First-principles data

Q: What does optB88-vdW//rev-vdW-DF2 give for the reaction Mo(CH2CHCH2)Cp(CO)2* + O* → Mo(CH2CHCH)Cp(CO)2* + OH* on Mo(110) precovered with 9.1 O per nm² (A = 1.75 nm²) (remark: the same calculation in rev-vdW-DF2 missed its lab check on clean surfaces' barriers; the layer rearranges into a higher form than its reference, and a lower one may exist; the clean surface's cell may differ in width; it binds differently on the clean surface)?
A: The transition-state energy relative to that on the clean surface, both referenced to the gas phase is 2.33 eV.

Q: What does r2SCAN+rVV10//rev-vdW-DF2 give for the N$_2$H$_4$* → NH$_2$NH* + H* step on ruthenium(0001) carrying 1.3 preadsorbed 1,3-cyclohexadiene (chd) molecules per nm² (1.59 nm² cell, chd: 1,3-cyclohexadiene) (remark: the same calculation in rev-vdW-DF2 missed its lab check on clean surfaces' barriers; the search may have missed a lower arrangement of the layer; the clean surface's cell may differ in width)?
A: The transition-state energy relative to that on the clean surface, both referenced to the gas phase is 0.29 eV.

Q: What does optB88-vdW//rev-vdW-DF2 give for the reaction Rh(MeCp)(chd)* → Rh(MeCp)* + chd* on Rh(111) precovered with 10.2 H per nm² (1.57 nm² cell, chd: 1,3-cyclohexadiene) (remark: the same calculation in rev-vdW-DF2 missed its lab check on clean surfaces' barriers; the saddle is mainly another motion than the bond's breaking; the clean surface's value is doubtful)?
A: The transition-state energy relative to that on the clean surface, both referenced to the gas phase is 0.48 eV.

Q: What does RPBE//rev-vdW-DF2 give for the elementary step TiBr$_4$* → TiBr$_3$* + Br* on the Al termination of Al$_3$Ti(110) at 17.1 nm⁻² H precoverage (A = 1.4 nm²) (remark: the layer rearranges into a higher form than its reference, and a lower one may exist; the search may have missed a lower arrangement of the layer; it binds differently on the clean surface; the clean surface's value is doubtful)?
A: The transition-state energy relative to that on the clean surface, both referenced to the gas phase is 1.28 eV.

Task: estimate the RPBE//rev-vdW-DF2 result for the decomposition of surface-bound IrF$_6$ to surface-bound IrF$_5$ and F on Ir(211) with 3.7 coadsorbed Al atoms per nm² (A = 1.09 nm²) (remark: the surface itself rearranges; the clean surface was searched harder than the layer; the clean surface's value is doubtful; it binds differently on the clean surface; the top lies below the separated reactants or products).
Answer: transition-state energy relative to that on the clean surface, both referenced to the gas phase -2.47 eV

Q: What does RPBE//rev-vdW-DF2 give for the reaction Co(iPr-amd)2* → Co(CH3CH(CH3)NC(CH2)NCH(CH3)CH3)(iPr-amd)* + H* on Si-terminated CoSi2(111) precovered with 16.1 Si per nm² (1.49 nm² cell, iPr-amd: N,N'-diisopropylacetamidinate) (remark: the clean surface was searched harder than the layer; may be bound too weakly, as this method favours another spin; it binds differently on the clean surface)?
A: The transition-state energy relative to that on the clean surface, both referenced to the gas phase is -0.11 eV.

Task: estimate the r2SCAN+rVV10//rev-vdW-DF2 result for the reaction Ru(chd)(CO)3* → Ru(CO)3* + chd* on Al-terminated RuAl(100) precovered with 6.2 CH3 per nm² (1.61 nm² cell, chd: 1,3-cyclohexadiene) (remark: the same calculation in rev-vdW-DF2 missed its lab check on clean surfaces' barriers; the clean surface's value is doubtful; DFT didn't follow the whole path; it binds differently on the clean surface).
Answer: transition-state energy relative to that on the clean surface, both referenced to the gas phase 0.61 eV

Task: estimate the rev-vdW-DF2 result for H transfer from adsorbed SiH$_3$N(CH$_3$)$_2$ to the surface, leaving adsorbed SiH$_2$N(CH$_3$)$_2$, on Si-terminated C54-TiSi$_2$(111) already bearing 1.7 C$_6$H$_6$ per square nanometer (A = 1.82 nm²) (remark: this method missed its lab check on clean surfaces' barriers; the clean surface's cell may differ in width).
Answer: transition-state energy relative to that on the clean surface, both referenced to the gas phase 0.00 eV

Q: What does RPBE//rev-vdW-DF2 give for the reaction NiCp(NO)* → Ni(Cp)* + NO* on Al/Ni-terminated NiAl(110) precovered with 3.0 (Cp) per nm² (A = 1.64 nm²) (remark: the clean surface's cell may differ in width)?
A: The transition-state energy relative to that on the clean surface, both referenced to the gas phase is 1.20 eV.

Task: estimate the rev-vdW-DF2 result for the reaction Sc(acac)3* → Sc(CH3C(O)CHC(CH2)O)(acac)2* + H* on Al/Sc-terminated Al3Sc(111) precovered with 10.3 Sc per nm² (2.03 nm² cell, acac: acetylacetonate) (remark: this method missed its lab check on clean surfaces' barriers; the surface itself rearranges; it binds differently on the clean surface).
Answer: transition-state energy relative to that on the clean surface, both referenced to the gas phase -8.76 eV

Task: estimate the RPBE//rev-vdW-DF2 result for the splitting of surface-bound Si$_3$H$_8$ into adsorbed SiH$_3$SiH$_2$SiH$_2$ and one hydrogen adatom on the silicon-terminated (112) face of tetragonal WSi$_2$ precovered with 12.9 oxygen atoms per square nanometer (A = 1.24 nm²) (remark: the surface itself rearranges; may include a further rebuilding of the surface; it binds differently on the clean surface).
Answer: transition-state energy relative to that on the clean surface, both referenced to the gas phase 1.05 eV

Task: estimate the r2SCAN+rVV10//rev-vdW-DF2 result for the reaction SiH2I2* → SiHI2* + H* on Si-terminated IrSi(011) (axes b < a < c) precovered with 4.4 PF3 per nm² (A = 1.57 nm²) (remark: the same calculation in rev-vdW-DF2 missed its lab check on clean surfaces' barriers; the barrier may be too low, as DFT didn't follow the whole path; it binds differently on the clean surface).
Answer: transition-state energy relative to that on the clean surface, both referenced to the gas phase 1.80 eV

Task: estimate the rev-vdW-DF2 result for the reaction SiH$_2$Cl$_2$* → SiHCl$_2$* + H* on Si-terminated PtSi(011) (axes b < a < c) precovered with 17.7 Pt per nm² (A = 1.58 nm²) (remark: this method missed its lab check on clean surfaces' barriers; it binds differently on the clean surface).
Answer: transition-state energy relative to that on the clean surface, both referenced to the gas phase -0.59 eV

Task: estimate the RPBE//rev-vdW-DF2 result for H$_2$* → 2 H* on the (110) facet of IrAl, Al/Ir-terminated and precovered with 4.9 I per nm² (A = 1.02 nm²) (remark: the clean surface's value is doubtful; it binds differently on the clean surface).
Answer: transition-state energy relative to that on the clean surface, both referenced to the gas phase 1.12 eV

Q: What does optB88-vdW//rev-vdW-DF2 give for the reaction Cu(P(CH3)3)(acac)* → Cu(P(CH3)3)* + acac* on Al-terminated θ-CuAl2(001) precovered with 21.9 Cu per nm² (1.83 nm² cell, acac: acetylacetonate) (remark: the same calculation in rev-vdW-DF2 missed its lab check on clean surfaces' barriers; the saddle has no imaginary mode on a rigid slab; the surface itself rearranges; counts from the reactant's rearranged layer; the layer is metastable; the clean surface's value is doubtful)?
A: The transition-state energy relative to that on the clean surface, both referenced to the gas phase is 1.24 eV.

Q: What does RPBE//rev-vdW-DF2 give for the reaction Ni(CH$_2$CHCH$_2$)$_2$* → Ni(CH$_2$CHCH$_2$)* + CH$_2$CHCH$_2$* on Ni/Si-terminated NiSi(111) precovered with 1.7 CH$_2$CHCH$_2$ per nm² (A = 1.16 nm²) (remark: the layer rearranges into a higher form than its reference, and a lower one may exist; it binds differently on the clean surface)?
A: The transition-state energy relative to that on the clean surface, both referenced to the gas phase is 0.69 eV.